First-principles data

Compound	Case	Functional	Remark	A_iso(⁶⁹Ga) [MHz]	⁶⁹Ga principal HFCC (smallest in magnitude) [MHz]	Principal ⁶⁹Ga HFCC (middle in magnitude) [MHz]	⁶⁹Ga hyperfine principal value (largest in magnitude) [MHz]
amorphous Ga2O3 (a-Ga2O3)	Ga atom (neighbours O at 1.87, 1.93, 1.96, 1.96 and 2.19 Å; nearest metal Ga at 2.96 Å; 4.47 Å from the defect) at an O vacancy holding two H (charge +1; as one H on metal and a hydroxyl; the missing O was bonded to 3 Ga; nearest metals Ga at 1.9 Å, Ga at 1.9 Å, Ga at 2.5 Å, Ga at 3.3 Å and Ga at 3.5 Å)	LAK on r²SCAN geometries	not checked against measurements; a learned potential made the glass; the isotropic part lacks core polarization; this form is never the stable one in HSE06	79.6	78.0	78.4	82.3